We ran r2SCAN on r2SCAN+rVV10 geometries on an O atom (bonded to N, and to Zr of the surface) of intact adsorbed N2O on bare monoclinic-phase ZrO$_{2}$ ($\bar{1}$11) substrate (coverage 0.75 per nm²) and found that its Bader charge of O (ground state) is -0.43 e.

We ran DFT (r2SCAN) on the Mg$_{Hf}$–Sn$_{Hf}$ pair in monoclinic hafnium(IV) oxide (space group No. 14) (charge -2) and found that its Bader charge of O (mean over 2 atoms 3.5 Å from the defect's centre) is -1.31 e, its Bader charge of Hf (one atom 3.9 Å from the defect's centre) is 2.63 e and its Bader charge of Hf (one atom 4.0 Å from the defect's centre) is 2.63 e.

We ran r2SCAN on r2SCAN+rVV10 geometries on an O atom (in C7H9MgO3; bonded to 2 O) of the adsorbed product of the step O-Mg(EtCp)* + O3 → O-Mg(EtCpO3)* (earlier: Mg(EtCp)2 binds at O-H and loses EtCp as EtCpH) on OH-terminated α-cristobalite SiO$_{2}$(101) bearing 4.9 single Si–OH groups per square nanometer (coverage 0.61 per nm²) (remark: the product may have lower forms; less sure, as electrons probably drifted into a level that the hole pulls down) and found that its Bader charge of O (with the core hole, counting its charge) is 0.01 e and its adsorbate's gain of Bader electrons with the core hole (which overstates the charge transfer) is 0.08.

When the La$_{Al}$–V$_{O}$ pair in α-aluminum(III) oxide (space group No. 167) (charge +2, atom: O with 4 Al at 1.85 to 2.16 Å and 1 La at 2.80 Å, 2.6 Å from the defect) is calculated with DFT (r2SCAN), the Bader charge of O (ground state) is -1.66 e and the change in the Bader charge of O (from the perfect crystal) is 0.01 e.